LDA gives tetragonal Co11Pb3Si2 in P4/mmm a density of states within about 0.4 eV of the Fermi level of 1.277 states/eV per atom, a spin polarisation near the Fermi level of -43.80 %, a shear modulus (Hill average) of 44.10 GPa, a Young's modulus (Hill average) of 123.0 GPa, a highest zone-centre vibration of the computed cell of 425.1 cm⁻¹ and a largest spin moment on one atom of 1.286 μB.
optB88-vdW gives Ru6NiAl7 in R-3 a density of states within about 0.4 eV of the Fermi level of 0.674 states/eV per atom.
SOGGA11 predicts that indium incorporated on the chromium sublattice in trigonal VW4CrN6 in P3m1 (1 in 4) has a density of states within about 0.4 eV of the Fermi level of 0.452 states/eV per atom, a spin polarisation near the Fermi level of 8.53 %, a net spin moment of the cell of 4.289 μB and a largest spin moment on one atom of 1.305 μB.
LAK gives germanium incorporated on the aluminum sublattice (9-fold site) in cubic Ti6Rh7Al16 in Fm-3m (1 in 16) a density of states within about 0.4 eV of the Fermi level of 0.459 states/eV per atom.
r²SCAN+SOC predicts that a neutral Sc vacancy (14-fold site) in Sc3Se in P1 (32-atom cell) has a density of states within about 0.4 eV of the Fermi level of 1.086 states/eV per atom.
HSE06 gives rhodium incorporated on the iridium sublattice in tetragonal Ir4InSe8 in I-4m2 (1 in 8) a density of states within about 0.4 eV of the Fermi level of 0.300 states/eV per atom.
PBEsol predicts that zinc incorporated on the silver sublattice (6-fold site) in cubic YAg5 in F-43m (1 in 20) has a density of states within about 0.4 eV of the Fermi level of 0.474 states/eV per atom.
r2SCAN predicts that a neutral missing lanthanum atom (site 5 of 5) in tetragonal La14InSn in P4/mmm (32-atom cell) has a density of states within about 0.4 eV of the Fermi level of 1.286 states/eV per atom.